First-principles data

Calculations on La5Nb2O12 (C2/m) (+1.5% uniaxial strain along [100]) with HSE06 hybrid DFT yield a calculated electronic band gap of 0.0 eV. With HSE06+D3(BJ), we obtain for PtSe2 (R-3m) a calculated electronic band gap of 0.7 eV. In experiments on PtSe2 (1T, P-3m1), the band gap is 0.62 eV (film, bilayer, scanning tunneling spectroscopy). With OFR2, we obtain for intermetallic TaRhNiZn (#119) a calculated electronic band gap of 0.0 eV. Calculations on Pt2SnS3Se3 (#156) (-0.8% (0001) biaxial strain) with HSE06+D3 yield a calculated electronic band gap of 1.3 eV.